Simulation summary

formula	space group	case	method	remark	result
orthorhombic Ag2 Ca1 Sn1	Pmmn	(001) surface plane, t_film = 10.6 Å	LDA (VWN)	-	electronic DOS in a window of about ±0.2 eV centered on the Fermi energy 0.287 states/eV per atom
Ni2AuCu	P4mm	(110) surface, 3.8 Å film	r²SCAN	-	electronic DOS in a window of about ±0.2 eV centered on the Fermi energy 0.653 states/eV per atom; spin polarization near the Fermi level -43.40 %; largest atomic spin magnetic moment 0.718 μ_B
trigonal Ir1 Ru2 Sc3	P-3m1	(10-10) surface plane, t_film = 11.7 Å	vdW-DF	-	electronic DOS in a window of about ±0.2 eV centered on the Fermi energy 0.580 states/eV per atom
Fe2Co3	-	(0001) film, about 8 Å thick ({111} on the underlying cubic axes), with Pd for the outermost Co	HSE	-	electronic DOS in a window of about ±0.2 eV centered on the Fermi energy 0.306 states/eV per atom; spin polarization near the Fermi level -17.50 %; largest atomic spin magnetic moment 3.412 μ_B
Fe2CuAl3	-	(110) film, about 8 Å thick	GGA-PBEsol	-	electronic DOS in a window of about ±0.2 eV centered on the Fermi energy 0.801 states/eV per atom; spin polarization near the Fermi level -30.68 %; largest atomic spin magnetic moment 1.910 μ_B
tetragonal Pd1 Pt2	I4/mmm	(110) surface plane, t_film = 3.9 Å	r²SCAN+D3(BJ)-ATM	doubtful	electronic DOS in a window of about ±0.2 eV centered on the Fermi energy 1.745 states/eV per atom
Ga1 Ni2 Y1	-	thin film exposing the (11-20) face, around 12 Å in thickness, indices relative to the ordered structure's axes, outermost Ga exchanged for Sn	GGA-PBEsol	-	electronic DOS in a window of about ±0.2 eV centered on the Fermi energy 0.696 states/eV per atom
Y5PdCu4	P4/mmm	(110) surface, 9.7 Å film	HISS	-	electronic DOS in a window of about ±0.2 eV centered on the Fermi energy 0.647 states/eV per atom
tetragonal Co1 Ir2 Mn1	I-4m2	(100) surface plane, t_film = 5.5 Å	r²SCAN	-	electronic DOS in a window of about ±0.2 eV centered on the Fermi energy 0.878 states/eV per atom; spin polarization near the Fermi level 9.12 %; largest atomic spin magnetic moment 3.941 μ_B
YPt2Al	P63/mmc	(10-10) surface, 7.5 Å film	r²SCAN	doubtful	electronic DOS in a window of about ±0.2 eV centered on the Fermi energy 0.478 states/eV per atom
rhombohedral Sn1 Y4 Zn3	R-3m	-	GGA-PBEsol	-	electronic DOS in a window of about ±0.2 eV centered on the Fermi energy 0.759 states/eV per atom; arithmetic mean of the Voigt and Reuss shear moduli 35.59 GPa; E_Hill 90.89 GPa; elastic constant C11 128.0 GPa; elastic constant C12 46.46 GPa; elastic constant C13 33.60 GPa
Mo2Ru5	R-3m	(10-11) surface, 9.3 Å film	EV93	-	electronic DOS in a window of about ±0.2 eV centered on the Fermi energy 1.294 states/eV per atom
rhombohedral C3 Cr2 N1 Ti2	R-3m	(11-20) surface plane, t_film = 4.4 Å	r²SCAN	-	electronic DOS in a window of about ±0.2 eV centered on the Fermi energy 0.637 states/eV per atom
cubic Au1 Cu1	Pm-3m	(110) surface plane, t_film = 8.6 Å	HSE	doubtful	electronic DOS in a window of about ±0.2 eV centered on the Fermi energy 0.301 states/eV per atom
tetragonal Ag7 Cu3	P4mm	-	r²SCAN	-	electronic DOS in a window of about ±0.2 eV centered on the Fermi energy 0.267 states/eV per atom
Ru3 Ta1	-	thin film exposing the (0001) face, about 9 Å thick, with rhodium in place of the outermost ruthenium	LDA	-	electronic DOS in a window of about ±0.2 eV centered on the Fermi energy 1.037 states/eV per atom
tetragonal Au2 Ca2 La1	P4/mbm	(101) surface plane, t_film = 7.6 Å	GGA-PBEsol	-	electronic DOS in a window of about ±0.2 eV centered on the Fermi energy 0.928 states/eV per atom
rhombohedral N1 Sc2	R-3m	(11-20) surface plane, t_film = 8.0 Å	HSE	-	electronic DOS in a window of about ±0.2 eV centered on the Fermi energy 0.704 states/eV per atom
Al1 Au2 Ca2	-	thin film exposing the (100) face, with a thickness of about 15 Å, orientation given in the ordered crystal's own axes	N12	-	electronic DOS in a window of about ±0.2 eV centered on the Fermi energy 0.525 states/eV per atom
VSiSb	P4/nmm	(100) surface, 7.0 Å film	r²SCAN	-	electronic DOS in a window of about ±0.2 eV centered on the Fermi energy 0.332 states/eV per atom; spin polarization near the Fermi level -56.48 %; largest atomic spin magnetic moment 1.784 μ_B
hexagonal Ga1 Ru1 U1	P-62m	-	GGA-PBEsol	-	electronic DOS in a window of about ±0.2 eV centered on the Fermi energy 1.812 states/eV per atom; spin polarization near the Fermi level 50.90 %; largest atomic spin magnetic moment 1.282 μ_B
tetragonal Ge1 S1 Y1	I4/mmm	(100) surface plane, t_film = 3.7 Å	HISS	-	electronic DOS in a window of about ±0.2 eV centered on the Fermi energy 0.474 states/eV per atom
tetragonal Al3 Co1 Cu1 Ni1	P4mm	-	r²SCAN	-	electronic DOS in a window of about ±0.2 eV centered on the Fermi energy 0.282 states/eV per atom; spin polarization near the Fermi level 16.42 %; largest atomic spin magnetic moment 0.661 μ_B
tetragonal Al3 Au1 Ru2	P4/mmm	-	r²SCAN+SOC	-	electronic DOS in a window of about ±0.2 eV centered on the Fermi energy 0.215 states/eV per atom